First-principles data

DFT-r2SCAN run on HfZr7 in P-6m2 finished: r2SCAN full-QHA average linear CTE at 300 K = 6.7 10⁻⁶/K, absolute ratio of negative- to positive-Grüneisen mode contributions to thermal expansion at 300 K, calculated with r²SCAN = 0.00 %, Young's modulus times the square of the r2SCAN mean linear thermal expansion coefficient at 300 K = 4.8 J/(m³ K²)
DFT-r2SCAN run on Cu2Al3 in P-3m1 finished: r2SCAN full-QHA average linear CTE at 300 K = 15.1 10⁻⁶/K, absolute ratio of negative- to positive-Grüneisen mode contributions to thermal expansion at 300 K, calculated with r²SCAN = 0.00 %
DFT-r2SCAN run on Ta4MoC4 in P3m1 finished: r2SCAN full-QHA average linear CTE at 300 K = 5.8 10⁻⁶/K, absolute ratio of negative- to positive-Grüneisen mode contributions to thermal expansion at 300 K, calculated with r²SCAN = 0.00 %
DFT-r2SCAN run on pyrochlore Tm2Mn2O7 finished: r2SCAN full-QHA average linear CTE at 300 K = 8.1 10⁻⁶/K, absolute ratio of negative- to positive-Grüneisen mode contributions to thermal expansion at 300 K, calculated with r²SCAN = 0.00 %
r2SCAN+rVV10 run on Nb3Te2 in I4/mmm finished: r2SCAN full-QHA average linear CTE at 300 K = 10.3 10⁻⁶/K, minimum eigenvalue of the thermal expansion tensor at T = 300 K calculated with r2SCAN = 8.0 10⁻⁶/K, highest linear thermal expansivity over all directions at 300 K from r2SCAN = 10.4 10⁻⁶/K
r2SCAN+rVV10 run on MgCd2ZnTe4 in I-4 finished: r2SCAN full-QHA average linear CTE at 300 K = 6.1 10⁻⁶/K, absolute ratio of negative- to positive-Grüneisen mode contributions to thermal expansion at 300 K, calculated with r²SCAN = 40 %, highest linear thermal expansivity over all directions at 300 K from r2SCAN = 6.2 10⁻⁶/K, minimum eigenvalue of the thermal expansion tensor at T = 300 K calculated with r2SCAN = 5.6 10⁻⁶/K, linear CTE along the least expanding axis at 300 K calculated with r2SCAN including van der Waals interactions = 5.6 10⁻⁶/K
r2SCAN+rVV10 run on ZnAl2GeN4 in I-42m finished: r2SCAN full-QHA average linear CTE at 300 K = 3.5 10⁻⁶/K, absolute ratio of negative- to positive-Grüneisen mode contributions to thermal expansion at 300 K, calculated with r²SCAN = 1 %, highest linear thermal expansivity over all directions at 300 K from r2SCAN = 3.7 10⁻⁶/K, minimum eigenvalue of the thermal expansion tensor at T = 300 K calculated with r2SCAN = 3.1 10⁻⁶/K, linear CTE along the least expanding axis at 300 K calculated with r2SCAN including van der Waals interactions = 3.1 10⁻⁶/K
DFT-r2SCAN run on Cu2ZnSnSe2S2 in C2 finished: r2SCAN full-QHA average linear CTE at 300 K = 10.3 10⁻⁶/K, absolute ratio of negative- to positive-Grüneisen mode contributions to thermal expansion at 300 K, calculated with r²SCAN = 9 %, adiabatic temperature change with pressure dT_ad/dP (300 K, r2SCAN) = 4.86 K/GPa
DFT-r2SCAN run on CaDyScSe4 in Pnma finished: r2SCAN full-QHA average linear CTE at 300 K = 13.1 10⁻⁶/K, absolute ratio of negative- to positive-Grüneisen mode contributions to thermal expansion at 300 K, calculated with r²SCAN = 0.00 %
DFT-r2SCAN run on SrTm2O4 in Pnma finished: r2SCAN full-QHA average linear CTE at 300 K = 9.5 10⁻⁶/K, absolute ratio of negative- to positive-Grüneisen mode contributions to thermal expansion at 300 K, calculated with r²SCAN = 0.00 %
DFT-r2SCAN run on Y4Ir3Ge in Pmm2 finished: r2SCAN full-QHA average linear CTE at 300 K = 11.6 10⁻⁶/K, absolute ratio of negative- to positive-Grüneisen mode contributions to thermal expansion at 300 K, calculated with r²SCAN = 4 %
DFT-r2SCAN run on diplatinum silicide in I4/mmm finished: r2SCAN full-QHA average linear CTE at 300 K = 8.6 10⁻⁶/K, absolute ratio of negative- to positive-Grüneisen mode contributions to thermal expansion at 300 K, calculated with r²SCAN = 0.00 %
r2SCAN+rVV10 run on In7Te10 in R32 finished: r2SCAN full-QHA average linear CTE at 300 K = 9.0 10⁻⁶/K, absolute ratio of negative- to positive-Grüneisen mode contributions to thermal expansion at 300 K, calculated with r²SCAN = 5 %
r2SCAN+rVV10 run on Ge3AsP2 in C2/m finished: r2SCAN full-QHA average linear CTE at 300 K = 6.6 10⁻⁶/K, absolute ratio of negative- to positive-Grüneisen mode contributions to thermal expansion at 300 K, calculated with r²SCAN = 5 %, highest linear thermal expansivity over all directions at 300 K from r2SCAN = 8.6 10⁻⁶/K, minimum eigenvalue of the thermal expansion tensor at T = 300 K calculated with r2SCAN = 4.8 10⁻⁶/K, linear CTE along the least expanding axis at 300 K calculated with r2SCAN including van der Waals interactions = 4.8 10⁻⁶/K
DFT-r2SCAN run on Fe2Ni3 in I4/mmm finished: r2SCAN full-QHA average linear CTE at 300 K = 13.0 10⁻⁶/K, absolute ratio of negative- to positive-Grüneisen mode contributions to thermal expansion at 300 K, calculated with r²SCAN = 0.00 %
r2SCAN+rVV10 run on LiBa2AlGe2 in Ibam finished: r2SCAN full-QHA average linear CTE at 300 K = 17.9 10⁻⁶/K, absolute ratio of negative- to positive-Grüneisen mode contributions to thermal expansion at 300 K, calculated with r²SCAN = 0.00 %
DFT-r2SCAN run on GeSiO4 in I-4 finished: r2SCAN full-QHA average linear CTE at 300 K = 5.1 10⁻⁶/K, absolute ratio of negative- to positive-Grüneisen mode contributions to thermal expansion at 300 K, calculated with r²SCAN = 21 %, minimum eigenvalue of the thermal expansion tensor at T = 300 K calculated with r2SCAN = -5.8 10⁻⁶/K, highest linear thermal expansivity over all directions at 300 K from r2SCAN = 10.5 10⁻⁶/K